DFT results

orthorhombic intermetallic CaMg2Ir (Cmcm), +1% (001) biaxial strain, out-of-plane dimension fixed
functional: PBEsol
calculated band gap: 0.00 eV

monoclinic Sr2AuAsO6 (C2/m)
functional: r2SCAN
mean distance from the As site to its 6 nearest neighbours: 1.861 Å

cubic intermetallic TaHfW2 (Fm-3m), at the lattice parameters of TaNbW2
functional: PBEsol
bulk modulus: 262 GPa

SrSn3Ti4O12 (Amm2), at 4 GPa
functional: HSE06
calculated band gap: 2.09 eV

rhombohedral ordered Cd0.5Hg0.5Se0.25Te0.75 (R-3m)
functional: PBEsol
volume: 26.1 Å³ per atom

Sr2LaNbO6 (C2/m)
functional: PBEsol
volume: 14.9 Å³ per atom

tetragonal BaEuCu2Se2F2 (P4mm), (001) biaxial strain, ε = +2%
functional: r2SCAN
calculated band gap: 0.32 eV

monoclinic CuGaSTe (Cc)
functional: PET-MAD-S 1.6 (machine-learned potential)
formation energy: -0.51 eV per atom